DFT results

HSE06 on r²SCAN geometries predicts that an O atom (bonded to 2 Ga and 1 Zn; 2.84 Å from the defect) at an O vacancy (charge +2; the missing O was bonded to 1 In, 1 Ga and 1 Zn; nearest metals In at 1.7 Å, Zn at 2.1 Å, Zn at 3.0 Å, Ga at 3.1 Å and Ga at 3.4 Å) in non-crystalline InGaZnO$_{4}$ (remark: such values missed their lab check; a learned potential made the glass; includes a lasting rearrangement of the glass; the sign means little, as η is near 1) has a ¹⁷O C_Q of -4.44 MHz.